First-principles data

At the r²SCAN+rVV10 level, a (001)-oriented SrRuO3/P4mm-BaTiO3/SrRuO3 heterostructure with SrO-terminated electrodes under short-circuit boundary conditions (17 cation planes thick, ending in TiO2, cubic perovskite SrRuO3 strained to fit the film, abrupt single-domain model, with Al in place of all the outermost cations at its top interface, polarized toward the top interface, reached by spontaneous reversal from the opposite polarity, at the interface that the polarization points toward) (remark: not checked against measurements) shows an Al(film)–Sr(electrode) contacts per unit interface area of 25.4 per nm², a shortest Al(film)–Sr(electrode) distance of 3.29 angstrom, an avg. contact length, film Al to electrode Sr of 3.29 angstrom, a Ba(film)–Sr(electrode) contacts per unit interface area of 6.4 per nm², a shortest Ba(film)–Sr(electrode) distance of 3.57 angstrom and an avg. contact length, film Ba to electrode Sr of 3.57 angstrom.